Computed values

- Ti₃VIr₆ in P2₁/m: r2SCAN V–Ir nearest-neighbor distance 2.55 Å, Ti–Ir nearest-neighbor distance 2.56 Å
- Pd₃Cu₅Au₃ in Cm: r2SCAN Cu–Au nearest-neighbor distance 2.61 Å, Pd–Cu nearest-neighbor distance 2.61 Å
- SrCoIrGe₂ in I-4m2: r2SCAN heat of formation -0.53 eV/atom
- NaRhUS₃ in Cmcm: r2SCAN magnetic moment per atom 0.00 μ_B/atom